First-principles data

[HSE06 on r2SCAN geometries] amorphous InGaZnO4 of low density (4.75 g/cm³), In atom (bonded to 5 O; to 6 O without the defect; 2.73 Å from the defect) at an O vacancy (charge +2; the missing O was bonded to 2 In and 1 Ga; nearest metals Ga at 1.7 Å, In at 2.5 Å, In at 2.7 Å, Zn at 3.1 Å and In at 3.4 Å) (remark: such values missed their lab check, which had only other elements; a learned potential made the glass): quadrupole coupling C_Q of ¹¹⁵In = 310 MHz
[r2SCAN-D4/SMD//B3LYP-D4] the aqueous cleavage of the Ge-Si bond of GeH(SiH3)2-SiH3 (a cluster model of SiGe) by OH⁻, 3 further explicit waters, etchant at 1 mol/L, direct path with no adduct (remark: this method missed its lab check; the change with temperature is unreliable; ωB97M-V's barriers for Ge and SiGe are far above those from measured etch rates): log10 of the Eyring rate per bond in s⁻¹ (80 °C, 1 mol/L of etchant) = -8.0
[LDA on r2SCAN+rVV10 geometries] wurtzite-type AlN(0001) capacitor with V-terminated VN(111) electrodes at zero bias, thickness 8 cation planes, B1-VN strained in plane to the ferroelectric, atomically sharp interfaces, monodomain (remark: not checked against measurements; the electrode is strained by up to 5.6%; an electrode reconstructed): out-of-plane electric field in the film (negative if it opposes the polarization) = 6.9 MV/cm
[HISS] interstitial Cl in amorphous Ga-Zn-O with an Ga/Zn atomic ratio of 1/1, at a site where it rests at charge -1 as a chloride ion, with Cl bonded to Zn at 2.49 Å, Zn at 2.54 Å, Zn at 2.54 Å, Zn at 2.66 Å, Fermi level at the conduction band minimum, against ½Cl2 (remark: a learned potential made the glass; not checked against measurements; one site in one model; includes a lasting rearrangement of the glass): formation energy (charge -1) = -1.33 eV
[r²SCAN] amorphous In-Ga-Zn oxide (In:Ga:Zn = 3:1:2), metal with a share of the trapped electrons at an O vacancy holding one H (charge -1; with two electrons trapped on metals) (remark: such values missed their lab check, which had only other elements; a learned potential made the glass; most sites may ionize in a larger cell; some sites include a lasting rearrangement of the glass; most sites are probably less stable than at charge +1): size of the quadrupole coupling C_Q of ¹¹⁵In (mean over 16 sites where that is In) = 258 MHz, size of the quadrupole coupling C_Q of ¹¹⁵In (lowest of 16 sites where that is In) = 78 MHz, size of the quadrupole coupling C_Q of ¹¹⁵In (highest of 16 sites where that is In) = 406 MHz, scatter (1σ) of the size of the quadrupole coupling C_Q of ¹¹⁵In (over 16 sites where that is In) = 95 MHz, size of the quadrupole coupling C_Q of ¹¹⁵In (mean over the 6 sites where it's bonded to 3 O) = 315 MHz, size of the quadrupole coupling C_Q of ¹¹⁵In (mean over the 4 sites where it's bonded to 4 O) = 260 MHz
[transition-state theory on r2SCAN+rVV10] amorphous Ta2O5 with 4.7 OH per nm², bis(cyclopentadienyl)dimethylhafnium adsorbed, 1.27 nm² cell, gas at 10 Pa (remark: not checked against measurements; one patch of a glass that a learned potential made; the slab has a lower form): log10 of the equilibrium fractional coverage by the intact molecule, ignoring reactions (250 °C) = -2.5
[r2SCAN+rVV10] Cu3 cluster on Pt(111), non-reacted adsorption configuration (remark: this method missed its lab check; the program warned about an electronic state): energy of the heaped or upright form less the flat-lying form = 1.54 eV
[ωB97M-V/C-PCM//B3LYP-D4] Si–F bond breaking by HF-assisted water attack on the Si(OSiH3)(OH)2–F cluster model of fluorinated SiO2 in aqueous media, 3 additional explicit water molecules, 1 M etchant, associative mechanism (remark: this method missed its lab check): Gibbs energy barrier at 25 °C (largest rise from the reactants or any minimum reached first) = 87.3 kJ/mol, log10 of the Eyring rate per bond in s⁻¹ (25 °C, 1 mol/L of etchant) = -2.5
[LC-ωPBE-D3(BJ)/SMD//B3LYP-D4 with no outer waters] aqueous conversion of [RuF(OH)5]²⁻ (octahedral, triplet) to [RuF(OH)5]²⁻ (octahedral, singlet) (remark: not checked against measurements; a species may have a lower form): standard Gibbs energy change at 25 °C = 80.9 kJ/mol
[RPBE//r2SCAN+rVV10] otherwise H-passivated 4H-SiC(000-1) surface with bilayer-high steps, reaction BH3(g) → BH2* + H* (dissociative adsorption; BH2 goes to the C atom and H to the Si atom) at an atom of a step's edge and a top atom bonded to it (bare Si and bare C), surface supercell of 2.62 nm² (remark: not checked against measurements): adsorption energy before reaction (negative if bound) = -1.62 eV, reaction energy (from the separated reactants to the product) = -2.72 eV
[LAK on r2SCAN geometries] amorphous multicomponent oxide with In, Ga and Zn cations in a mole ratio of 1:4:1, Ga atom (bonded to 5 O at 1.83 to 2.15 Å), defect-free, melt-quenched sample 2 (remark: such values missed their lab check; a learned potential made the glass): quadrupole coupling C_Q of ⁷¹Ga = 18.7 MHz
[RPBE ΔSCF on r2SCAN+rVV10 geometries] half-monolayer (2×1) phase of O in triply coordinated sites on Mo(110), S atom (bonded to H and C, and to 2 Mo of the surface) of intact adsorbed EtSH, coverage = 0.89/nm2 (remark: not checked against measurements; at best metastable, as a reacted form is lower): core-level S 2p3/2 binding-energy shift (relative to S bonded to H and C in gaseous EtSH, after adding the adsorbate-free surface's work function) = -0.39 eV
[rev-vdW-DF2] Co(cyclo[CCHCHCHCH]) adsorbed on Si-terminated CoSi2(111) precovered with 2.0 Co(Cp) per nm², 1.49 nm² cell (remark: this method missed its lab check on clean surfaces; the clean surface's cell may differ in width): change in adsorption energy from the clean surface (positive if weaker) = 0.28 eV
[r2SCAN+rVV10] orthorhombic Pca2_1 HfO2 with Gd and Sc on 3.12% and 3.12% of the cation sites and compensating V_O on 1.56% of the O sites, 0 GPa, one Hf30GdScO63 quasirandom supercell, spatially uniform +P to −P switching, tetragonal pathway (remark: 4f levels left out): volume per cation site (at the transition state) = 33.29 Å³, calculated band gap (at the transition state) = 4.38 eV
[PBEsol + dilute-defect thermodynamics with r2SCAN vibrations] Al3Zr4 (space group P6/mmm), vacancy on the Zr sublattice (VZr), site of multiplicity 2 and symmetry -6m2 (remark: the same calculation in r2SCAN missed its lab check on diffusion in compounds): log10 of the equilibrium concentration per lattice site at 400 °C (stoichiometric crystal) = -26.7, log10 of the equilibrium concentration per lattice site at 400 °C (0.2 at.% excess Al) = -23.8, log10 of the equilibrium concentration per lattice site at 400 °C (0.2 at.% excess Zr) = -29.7
[r2SCAN+rVV10] bare NiAl(110), surface Ni atom (bonded to 6 Al and 3 Ni, and to 2 N of the adsorbate; 0.1 Å below the adsorbate-free surface's top heavy atom) beside intact adsorbed N2O, coverage 1.08 per nm² (remark: at best metastable, as a reacted form is lower): shortest bond length Ni-Al = 2.35 Å, longest bond length Ni-Al = 2.80 Å, shortest bond length Ni-Ni = 2.73 Å, longest bond length Ni-Ni = 2.83 Å, shortest bond length Ni-N (to the adsorbate) = 2.06 Å, longest bond length Ni-N (to the adsorbate) = 2.11 Å